Simulation summary

[harmonic transition-state theory on r2SCAN+rVV10//rev-vdW-DF2] elementary step AlCl2* + * → AlCl* + Cl* on Mo(111) (remark: the same calculation in rev-vdW-DF2 missed its lab check on barriers): 200 °C forward rate constant, log10(k/s⁻¹) = 10.6, 300 °C forward rate constant, log10(k/s⁻¹) = 10.9, 400 °C forward rate constant, log10(k/s⁻¹) = 11.2, log10 of the reverse rate constant in s⁻¹ at 300 °C, per site at unit coverages = 7.5
[optB88-vdW//rev-vdW-DF2] elementary step SiF3* + * → SiF2* + F* on Rh(111) (remark: the same calculation in rev-vdW-DF2 missed its lab check): reaction barrier measured from the adsorbed reactant = 1.39 eV
[HSE06 on r2SCAN geometries] low-density a-InGaZnO4 model with ρ = 5.24 g·cm⁻³, Zn atom (bonded to 5 O; 2.83 Å from the defect) at interstitial H (charge +1; as a hydroxyl; nearest metals In at 2.6 Å, Zn at 2.6 Å, Ga at 2.7 Å, In at 2.8 Å and Zn at 2.8 Å) (remark: such values missed their lab check; a learned potential made the glass): ⁶⁷Zn quadrupole coupling constant (C_Q) = 22.5 MHz
[HSE06] α-Al2O3 in R-3c, interstitial O next to interstitial O, in its lowest form at each charge (remark: the supercell may bias an open shell's anisotropy; a charge isn't stable at this strain; not checked against measurements): defect level E(+2/+1) − E_v, (001) biaxial strain of -2% = 0.794 eV
[r2SCAN+rVV10] methylated amorphous SiO2 as a model for SiOCH, with 2.8 Si–CH3 nm⁻² and 1.4 OH nm⁻², tricarbonyl(1,3-cyclohexadiene)ruthenium adsorbed on a full inhibitor layer of bis(dimethylamino)dimethylsilane (bound by SiMe2(NMe2)2 + H* → SiC4H12N* + C2H7N; 0.7 per nm²), slab cell with a surface area of 1.45 nm² (remark: one patch of a glass that a learned potential made; the slab may have a lower form): nearest molecule-to-inhibitor H-H distance = 2.33 angstrom, precursor Ru height above the top non-hydrogen atom of the undisturbed layer = 0.3 angstrom, net charge of the adsorbed molecule by Bader charge analysis = 0.00 e
[LAK on r2SCAN geometries] amorphous In-Zn oxide (In:Zn = 1:3), O atom (bonded to 5 Zn; to 4 Zn without the defect; 2.84 Å from the defect) at interstitial H (charge -1; as H on metal; nearest metals Zn at 1.7 Å, Zn at 1.7 Å, Zn at 2.6 Å, Zn at 2.6 Å and Zn at 2.7 Å) (remark: such values missed their lab check; a learned potential made the glass; usually not the lowest form at this charge; the sign means little, as η is near 1): ¹⁷O QCC (C_Q) = 1.78 MHz
[rev-vdW-DF2 on r2SCAN+rVV10 geometries] single-atom Li on a free-standing graphene monolayer with a 4-atom vacancy (central C + 3 first neighbours) (remark: not checked against measurements; leaving the opening costs more): ΔE‡ for passage through the sheet, relative to the landing site = 0.11 eV
[RPBE] TaN in P-6m2, WC-type structure, in biaxial tension in (11-20), equal strains in the plane, free along its normal: average biaxial true stress at 12% equibiaxial strain = 46.5 GPa, average biaxial true stress at 13% equibiaxial strain = 46.4 GPa, average biaxial true stress at 14% equibiaxial strain = 44.4 GPa
[HSE06] interstitial O in amorphous In-Ga-Zn oxide (In:Ga:Zn = 1:3:2), at a site where it rests at charge 0 as a peroxide ion, with O bonded to Ga at 1.96 Å, Zn at 2.13 Å, and O bonded to Ga at 1.94 Å, Ga at 2.19 Å (remark: a learned potential made the glass; not checked against measurements, and a related check on crystals missed; one site in one model): (0/−2) thermodynamic transition level above the valence band edge = 1.66 eV
[harmonic transition-state theory on r2SCAN+rVV10//rev-vdW-DF2] surface reaction SiClN(CH3)2_ads → N(CH3)2_ads + SiCl_ads at the Co/Si-terminated (100) surface of CoSi (remark: the same calculation in rev-vdW-DF2 missed its lab check on barriers; the slab's lower magnetic state isn't used): 200 °C forward rate constant, log10(k/s⁻¹) = 0.2, 300 °C forward rate constant, log10(k/s⁻¹) = 2.5, 400 °C forward rate constant, log10(k/s⁻¹) = 4.2, log10 of the reverse rate constant in s⁻¹ at 300 °C, per site at unit coverages = 4.8
[CCSD(T)//ωB97X-D3(BJ)] gas-phase dissociative electron attachment e⁻ + HfEtCl2 → HfEtCl⁻ + Cl (remark: not checked against measurements): thermochemical reaction threshold ΔE(0 K) = 4.30 eV
[PBEsol] copper (Cu) in Fm-3m, cubic, molybdenum as a solute on the (111) face, Mo_ad attached to the A step, unreconstructed (557) vicinal with 12.4 Å wide terraces, step coverage 1 Mo per 7.6 Å (remark: converged only to about 0.04 eV): WF shift vs. the pristine surface = -0.25 eV
[PBEsol (partly with r2SCAN force constants) + T-matrix and Boltzmann transport] zinc-blende aluminum antimonide, B-on-Al substitution, neutral charge state (remark: the same calculation in r2SCAN missed its lab check): defect concentration for a 10% reduction in lattice thermal conductivity at 300 K = 1.7e+19 per cm³, defect concentration for a 50% reduction in lattice thermal conductivity at 300 K = 3e+20 per cm³
[ωB97M-V//r2SCAN+rVV10] amorphous Ta2O5 with 4.7 OH per nm², trichloro(cyclopentadienyl)hafnium adsorbed, 1.27 nm² cell (remark: not checked against measurements; includes a surface proton's move; one patch of a glass that a learned potential made; the slab has a lower form): molecular ΔE_ads (negative for binding) = -2.07 eV
[transition-state theory with Eckart tunneling on PW6B95-D3(BJ)//ωB97X-D3(BJ)] gas-phase reaction HfCl4 + HOSiH2OSiH2OH → Hf(OSiH2OSiH2OH)Cl3 + HCl, second reactant: a molecular model of a pair of neighbouring silanols; surface modeled: silica (remark: not checked against measurements; a proton relay through the neighboring OH wasn't searched, and can be far lower; another of the model's groups binds in the highest saddle, which may lie too low; overstated, as the saddle lies below the reactants): log10 k_HPL at 100 °C (k in cm³/molecule/s) = -9.6, log10 k_HPL at 200 °C (k in cm³/molecule/s) = -10.0, log10 k_HPL at 300 °C (k in cm³/molecule/s) = -10.9, log10 k_HPL at 400 °C (k in cm³/molecule/s) = -11.6
[TASK on r2SCAN geometries] W-substituted InGaZnO4 (R3m, 25% of the Zn sublattice, 3.1×10²¹ cm⁻³), Ga/Zn layer-ordered crystal, periodic neutral dopants on C_s sites, pristine r2SCAN cell, no SOC (remark: not checked against measurements; another form is close in energy, and other methods may prefer it; its carriers are neither clearly free nor bound; the valence band edge is ill-defined): energy of the lowest majority-spin VBM-derived level relative to the undoped VBM = -1.050 eV, spectral weight of the lowest component of the split valence band maximum in the majority-spin channel = 9 %, change in energy with doping of the next-to-lowest level split from the top of the valence band, for majority spin = -0.501 eV, majority-spin spectral weight of the second-lowest level of the split valence band edge = 15 %, shift on doping of the third-lowest level into which the valence band edge splits (majority spin) = -0.453 eV, spectral weight of the third-lowest level into which the valence band edge splits (majority spin) = 20 %
[LDA] 4L-MoS2 with stacking order AbA-BaB-AcA-CaC, bottom-up stacking notation, uppercase anions (remark: not checked against measurements): interlayer gap d between layers 1 and 2 from the bottom, measured between facing atomic planes = 2.925 angstrom, interlayer gap d between layers 2 and 3 from the bottom, measured between facing atomic planes = 2.897 angstrom, interlayer gap d between layers 3 and 4 from the bottom, measured between facing atomic planes = 2.924 angstrom
[r²SCAN] amorphous phase of In-Ga-Zn-O with 5:1:3 cation stoichiometry, O atom (bonded to 3 In and 1 Zn; 3.94 Å from the defect) at an O vacancy holding one H (charge +1; as H on metal; the missing O was bonded to 3 In and 1 Zn; nearest metals In at 2.0 Å, In at 2.2 Å, Zn at 2.2 Å, In at 2.7 Å and In at 3.5 Å) (remark: such values missed their lab check; a learned potential made the glass): ¹⁷O QCC (C_Q) = 1.91 MHz, η_Q = 0.73
[a collision-limit estimate on r2SCAN-D4//PBE0-D3(BJ)] gas-phase reaction ReCl(CO)5 → ReCl(CO)4 + CO (remark: not checked against measurements): upper-bound log10 k(p→∞) at 200 °C, with k in s⁻¹ = 3.8, upper-bound log10 k(p→∞) at 300 °C, with k in s⁻¹ = 6.4, upper-bound log10 k(p→∞) at 400 °C, with k in s⁻¹ = 8.1
[HSE06 on r2SCAN geometries] amorphous phase of In-Ga-Zn-O with 1:1:2 cation stoichiometry, O atom (bonded to 2 Ga and 1 Zn; 3.70 Å from the defect) at an O vacancy holding one H (charge -1; as H on metal; the missing O was bonded to 1 In, 1 Ga and 2 Zn; nearest metals In at 1.7 Å, In at 2.1 Å, Zn at 2.2 Å, Ga at 2.7 Å and Zn at 3.2 Å) (remark: such values missed their lab check; a learned potential made the glass; metals trap two of the electrons, and in HSE06 such forms are almost never as stable as charge +1; includes a lasting rearrangement of the glass): ¹⁷O QCC (C_Q) = 4.44 MHz
[harmonic transition-state theory on RPBE//rev-vdW-DF2] elementary step CH2CHCHCH2O* + * → CH2CHCHCH2* + O* on Ru(10-11): 200 °C forward rate constant, log10(k/s⁻¹) = 6.1, 300 °C forward rate constant, log10(k/s⁻¹) = 7.5, 400 °C forward rate constant, log10(k/s⁻¹) = 8.4, log10 of the reverse rate constant in s⁻¹ at 300 °C, per site at unit coverages = -0.8
[RPBE//rev-vdW-DF2] reaction Ti(N(CH3)2)2Cl2* → Ti(N(CH3)2)Cl2* + N(CH3)2* on Al-terminated Al3Ti(110): reaction barrier measured from the adsorbed reactant = 0.53 eV, transition-state energy relative to the gas-phase reactant = 0.36 eV
[ωB97M-V//ωB97X-D3(BJ)] gaseous BMe(AsH3), name: (arsine)(methyl)boron (remark: a ground state's spin is unsure): cation relaxation energy (E_relaxed − E_neutral geometry) = -1.36 eV
[ωB97M-V//ωB97X-D3(BJ)] gaseous SiCl(NH2), name: amidochlorosilicon: Si 3p contribution to the orbital occupied by the extra electron at the optimized anion geometry = 90 %, Cl 3p contribution to the orbital occupied by the extra electron at the optimized anion geometry = 6 %, root-mean-square (RMS) radius of the orbital occupied by the extra electron in the geometry-optimized anion = 2.0 angstrom